First-principles data

With ωB97M-V//ωB97X-D3(BJ), we obtain for the homogeneous gas-phase protolytic reaction between Rh(CH2CHCH2)(CO)2 and CH3OH producing Rh(CH3O)(CO)2 and CH3CHCH2 a transmission coefficient κ (Eckart tunneling, highest TS, 100 °C) of 1, a transmission coefficient κ (Eckart tunneling, highest TS, 200 °C) of 1, a transmission coefficient κ (Eckart tunneling, highest TS, 300 °C) of 1 and a transmission coefficient κ (Eckart tunneling, highest TS, 400 °C) of 1.
With ωB97M-V//ωB97X-D3(BJ), we obtain for the homogeneous gas-phase protolytic reaction between WO2Cl2 and CH3OH producing WO2(CH3O)Cl and HCl a transmission coefficient κ (Eckart tunneling, highest TS, 100 °C) of 1.3, a transmission coefficient κ (Eckart tunneling, highest TS, 200 °C) of 1.2, a transmission coefficient κ (Eckart tunneling, highest TS, 300 °C) of 1.1 and a transmission coefficient κ (Eckart tunneling, highest TS, 400 °C) of 1.1.
Calculations on the gas-phase ligand exchange Cu(iPr-amd) + AlH(CH3)2 → CuH + Al(iPr-amd)(CH3)2 (iPr-amd: N,N'-diisopropylacetamidinate) with ωB97M-V//ωB97X-D3(BJ) yield a transmission coefficient κ (Eckart tunneling, highest TS, 100 °C) of 1, a transmission coefficient κ (Eckart tunneling, highest TS, 200 °C) of 1, a transmission coefficient κ (Eckart tunneling, highest TS, 300 °C) of 1 and a transmission coefficient κ (Eckart tunneling, highest TS, 400 °C) of 1.
Calculations on the gas-phase ligand exchange WH2Cp2 + Al(CH3)3 → WH(CH3)Cp2 + AlH(CH3)2 with ωB97M-V//ωB97X-D3(BJ) yield a transmission coefficient κ (Eckart tunneling, highest TS, 100 °C) of 1.2, a transmission coefficient κ (Eckart tunneling, highest TS, 200 °C) of 1.1, a transmission coefficient κ (Eckart tunneling, highest TS, 300 °C) of 1.1 and a transmission coefficient κ (Eckart tunneling, highest TS, 400 °C) of 1.1.